Computed values

magnesium hafnate in Pc, no. 7 was studied in DFT (r2SCAN), where its formation energy equals -3.39 eV/atom. Within r2SCAN+U+rVV10, CrP2O6 in I4/mmm, no. 139 is found to have a formation energy of -2.20 eV/atom. Within DFT (r2SCAN), CaCuNiTe3 in P3, no. 143 is found to have a formation energy of -0.67 eV/atom. Fe8VS8 in Fm-3m was studied in DFT (r2SCAN), where its formation energy equals -0.58 eV/atom. HoPdAs in Pnma, no. 62 was studied in DFT (r2SCAN), where its formation energy equals -1.32 eV/atom. Within hybrid DFT (HSE06), LaOs3O9 in P-3c1 is found to have a formation energy of -1.41 eV/atom. Within DFT (r2SCAN), In2WO3 in P1, no. 1 is found to have a formation energy of -1.52 eV/atom. SrGa2GeN4 in P6_122, no. 178 was studied in DFT (r2SCAN), where its formation energy equals -0.49 eV/atom. Al2B in P-3m1, no. 164 was studied in DFT (r2SCAN), where its formation energy equals 0.00 eV/atom. Within r2SCAN+rVV10, Sc3Zr4S7 in P-6, no. 174 is found to have a formation energy of -1.94 eV/atom. Hf2MnAl3 in R-3m was studied in DFT (r2SCAN), where its formation energy equals -0.48 eV/atom. Within DFT (r2SCAN), SrBeO2 in I-42d, no. 122 is found to have a formation energy of -2.81 eV/atom. MnVO4 in Imma, no. 74 was studied in r2SCAN+U, where its formation energy equals -2.20 eV/atom. AcCoNi4 in Cmmm was studied in DFT (r2SCAN), where its formation energy equals -0.10 eV/atom. Within DFT (r2SCAN), RbNdTa2O6 in Cm, no. 8 is found to have a formation energy of -2.94 eV/atom. Mn3(AsO4)(OH)4 in Pnma, no. 62 was studied in r2SCAN+U, where its formation energy equals -1.62 eV/atom.